Computed values

- ferroelectric LiTaO3 [R3c], B on Li's site, with the pure elements as reservoirs: rev-vdW-DF2 with HSE06 band edges (remark: not checked against measurements) formation energy (EF = Eg/2) 0.19 eV, lowest-formation-energy charge state at midgap 2 e
- α-SnO [P4/nmm], interstitial K, with the pure elements as reservoirs: HSE06 (remark: an unsure finite-size correction; a lower state may be missing; not checked against measurements) formation energy (EF = Eg/2) 2.98 eV, lowest-formation-energy charge state at midgap 1 e, formation energy at the VBM for charge state +1 2.81 eV
- cadmoselite (cadmium selenide), interstitial Ru atom (Ru_i), chemical potentials referenced to the elemental phases: rev-vdW-DF2 with HSE06 band edges (remark: a lower state may be missing; not checked against measurements) formation energy (EF = Eg/2) 3.08 eV, lowest-formation-energy charge state at midgap 2 e
- 4H-silicon carbide [P63mc], Fe dopant on a Si site (Fe_Si), 2b site, 4 C neighbours, mean distance 1.89 Å, μi = μi(elemental phase): rev-vdW-DF2 with HSE06 band edges (remark: not checked against measurements) formation energy (EF = Eg/2) 3.41 eV, lowest-formation-energy charge state at midgap 0.00 e
- ferroelectric lithium niobate [R3c], As dopant on a Nb site (As_Nb), chemical potentials referenced to the elemental phases: rev-vdW-DF2 with HSE06 band edges (remark: not checked against measurements) formation energy (EF = Eg/2) 6.06 eV, lowest-formation-energy charge state at midgap 0.00 e
- diamond (carbon), Br on a lattice site (Br_C), chemical potentials referenced to the elemental phases: HSE06 (remark: not checked against measurements) formation energy (EF = Eg/2) 18.33 eV, lowest-formation-energy charge state at midgap 1 e, formation energy at the VBM for charge state +3 13.78 eV, formation energy at the VBM for charge state +2 14.17 eV, formation energy at the VBM for charge state +1 15.68 eV, formation energy at the VBM for charge state 0 18.71 eV
- monoclinic InAl7N8 [Cm], Gd dopant on an In site (Gd_In), chemically ordered alloy, elemental reservoirs (Δμi = 0 for all species): rev-vdW-DF2 with HSE06 band edges (remark: the guest's 4f shell is frozen; not checked against measurements) formation energy (EF = Eg/2) -1.52 eV, lowest-formation-energy charge state at midgap 0.00 e
- zinc blende gallium antimonide [F-43m], interstitial O atom (O_i), chemical potentials referenced to the elemental phases: rev-vdW-DF2 with HSE06 band edges (remark: an unsure finite-size correction; a lower state may be missing; not checked against measurements) formation energy (EF = Eg/2) -1.23 eV, lowest-formation-energy charge state at midgap 0.00 e
- wurtzite GaN [P63mc], Sb on Ga's site, with the pure elements as reservoirs: rev-vdW-DF2 with HSE06 band edges (remark: not checked against measurements) formation energy (EF = Eg/2) 3.11 eV, lowest-formation-energy charge state at midgap 2 e
- rhombohedral Sb2Te3 [R-3m], interstitial Ta, with the pure elements as reservoirs: r2SCAN+rVV10 with HSE06 band edges (remark: an unsure finite-size correction; a lower state may be missing; not checked against measurements) formation energy (EF = Eg/2) 1.87 eV, lowest-formation-energy charge state at midgap 2 e
- rutile magnesium fluoride [P42/mnm], Mo dopant on a Mg site (Mo_Mg), chemical potentials referenced to the elemental phases: rev-vdW-DF2 with HSE06 band edges (remark: not checked against measurements) formation energy (EF = Eg/2) 5.46 eV, lowest-formation-energy charge state at midgap 1 e
- orthorhombic HZO (HfZrO4) [Cmmm], Pb dopant on a Zr site (Pb_Zr), chemical potentials referenced to the elemental phases: r2SCAN with HSE06 band edges (remark: not checked against measurements) formation energy (EF = Eg/2) 8.44 eV, lowest-formation-energy charge state at midgap 0.00 e
- B-niobium pentoxide [C2/c], Ga dopant on a Nb site (Ga_Nb), chemical potentials referenced to the elemental phases: HSE06 (remark: a hybrid suits this metal reservoir poorly; not checked against measurements) formation energy (EF = Eg/2) 5.78 eV, lowest-formation-energy charge state at midgap -2 e, formation energy at the VBM for charge state 0 7.51 eV, formation energy at the VBM for charge state -1 8.62 eV, formation energy at the VBM for charge state -2 9.95 eV
- monoclinic ScAl7N8 [Cm], Ni dopant on an Al site (Ni_Al), ordered compound, not a random alloy, Wyckoff site 2a, 4 × N at d_avg = 1.91 Å, Δμi = 0 for every element i (relative to the pure element): rev-vdW-DF2 with HSE06 band edges (remark: not checked against measurements) formation energy (EF = Eg/2) 5.08 eV, lowest-formation-energy charge state at midgap -1 e
- B20 ruthenium monosilicide, interstitial Cl atom (Cl_i), chemical potentials referenced to the elemental phases: r2SCAN with HSE06 band edges (remark: an unsure finite-size correction; a lower state may be missing; not checked against measurements) formation energy (EF = Eg/2) 7.23 eV, lowest-formation-energy charge state at midgap 1 e
- rhombohedral aluminum fluoride, Be dopant on an Al site (Be_Al), chemical potentials referenced to the elemental phases: HSE06 (remark: a lower state may be missing; not checked against measurements) formation energy (EF = Eg/2) 3.82 eV, lowest-formation-energy charge state at midgap -1 e, formation energy at the VBM for charge state +1 5.74 eV, formation energy at the VBM for charge state 0 7.23 eV, formation energy at the VBM for charge state -1 9.08 eV
- diamond-cubic Ge [Fd-3m], interstitial Zn, with the pure elements as reservoirs: r2SCAN with HSE06 band edges (remark: an unsure finite-size correction; a lower state may be missing; not checked against measurements) formation energy (EF = Eg/2) 2.65 eV, lowest-formation-energy charge state at midgap 0.00 e
- α-alumina [R-3c], P dopant on an O site (P_O), chemical potentials referenced to the elemental phases: rev-vdW-DF2 with HSE06 band edges (remark: not checked against measurements) formation energy (EF = Eg/2) 11.13 eV, lowest-formation-energy charge state at midgap 0.00 e
- monoclinic ZrO2 [P21/c], interstitial Ni, with the pure elements as reservoirs: r2SCAN with HSE06 band edges (remark: a lower state may be missing; not checked against measurements) formation energy (EF = Eg/2) 1.37 eV, lowest-formation-energy charge state at midgap 2 e
- γ-indium monoselenide, Sb dopant on a Se site (Sb_Se), Wyckoff 3a site with 3 In neighbours, mean distance 2.65 Å, chemical potentials set to the elemental phases: r2SCAN+rVV10 with HSE06 band edges (remark: not checked against measurements) formation energy (EF = Eg/2) 1.84 eV, lowest-formation-energy charge state at midgap -1 e
- zinc blende cadmium sulfide, interstitial Ru atom (Ru_i), chemical potentials referenced to the elemental phases: HSE06 (remark: a lower state may be missing; a hybrid suits this metal reservoir poorly; not checked against measurements) formation energy (EF = Eg/2) 2.46 eV, lowest-formation-energy charge state at midgap 1 e, formation energy at the VBM for charge state +3 0.36 eV, formation energy at the VBM for charge state +2 0.44 eV, formation energy at the VBM for charge state +1 1.41 eV, formation energy at the VBM for charge state 0 3.44 eV
- c-boron nitride, Si dopant on a B site (Si_B), chemical potentials referenced to the elemental phases: rev-vdW-DF2 with HSE06 band edges (remark: not checked against measurements) formation energy (EF = Eg/2) 3.16 eV, lowest-formation-energy charge state at midgap 1 e
- inverse spinel zinc orthostannate [P4122], Sb dopant on a Zn site (Sb_Zn), 4c Wyckoff site, 4 O neighbors at an average of 1.99 Å, chemical potentials referenced to the elemental phases (Δμi = 0): HSE06 (remark: not checked against measurements) formation energy (EF = Eg/2) 1.30 eV, lowest-formation-energy charge state at midgap 3 e, formation energy at the VBM for charge state +3 -3.70 eV, formation energy at the VBM for charge state +1 -0.01 eV
- zinc blende indium arsenide [F-43m], F dopant on an As site (F_As), chemical potentials referenced to the elemental phases: r2SCAN+rVV10 with HSE06 band edges (remark: a lower state may be missing; not checked against measurements) formation energy (EF = Eg/2) -1.75 eV, lowest-formation-energy charge state at midgap 2 e